Computed values

According to HISS, trigonal TiMgCl6 (P3) has a mean electron effective mass of 3.87 electron masses.